Calculations on Y7Co2Se2 (Imm2) with r2SCAN yield a states at the Fermi level of 0.58 per eV per atom.